PBEsol ΔSCF on r2SCAN+rVV10 geometries run on α-cristobalite SiO2(101) with 4.9 single silanols per nm², surface O atom (bonded to Si, and to Sb of the adsorbate; 0.4 Å below the adsorbate-free surface's top heavy atom) beside the adsorbed product of the step O-H* + SbBr3 → O-SbBr2* + HBr, coverage 0.61 per nm² (remark: its lab check passed, but had no case like this; the product may have lower forms; less sure, as electrons probably drifted into a level that the hole pulls down) finished: BE(O 1s) relative to E_vac of the surface prior to adsorption (single-line experimental calibration) = 537.06 eV, O 1s core-level shift with respect to the substrate line = -0.88 eV
r2SCAN ΔSCF on r2SCAN+rVV10 geometries run on OH-terminated amorphous Al2O3 (7.2 OH nm⁻²), O atom (bonded to C and Hf, and to Al of the surface) of intact adsorbed Hf(OtBu)4, adsorbate coverage of 0.45 per nm² (remark: its lab check passed, but had no case like this; one small patch, and a learned potential made the glass; the surface is metastable, as it has a lower form; partly dissociated, with a bond stretched by over 18%; a bond of the surface opens) finished: BE(O 1s) relative to E_vac of the surface prior to adsorption (single-line experimental calibration) = 536.32 eV, O 1s core-level shift with respect to the substrate line = 0.29 eV, initial-state component of the O 1s binding energy shift with respect to the substrate line = 0.33 eV, O 1s final-state shift vs. the substrate line = -0.04 eV
r2SCAN ΔSCF on r2SCAN+rVV10 geometries run on GaN(0001), with OH on three in four of the top Ga atoms and H2O on the rest, surface O atom (bonded to 2 H and Ga; donating 2 H bonds to O; level with the adsorbate-free surface's top heavy atom; one of 2 alike) beside reacted MoF6 (turned into F6MoO (with O from the slab, on Ga)), coverage 0.95 per nm² (remark: its lab check passed, but had no case like this; the slab has an unscreened polarization field; the surface is metastable, as it has a lower form; the slab's own field lowers the top's lines by roughly 0.2 eV against the substrate's; other products may be lower) finished: BE(O 1s) relative to E_vac of the surface prior to adsorption (single-line experimental calibration) = 537.83 eV
PBEsol ΔSCF on r2SCAN geometries run on monoclinic HfO2(010) sandwiched between TiN(001) electrodes, added O atom (bonded to 2 Hf at 1.93 to 1.97 Å with an angle of 111°; 4.1 Å into the monoclinic HfO2(010) from the electrode's outer plane) at interstitial O (4.1 Å into the monoclinic HfO2(010) from the electrode's outer plane) in a stack (remark: atoms' shifts narrowly missed their lab check; one small model of the interface; the stack has a lower, rebuilt form; includes a wider rearrangement of the stack; atoms move off their sites; the oxide's binding energies are probably too high) finished: O 1s XPS peak position in binding energy (E_F = 0, calibrated to one measured peak) = 530.07 eV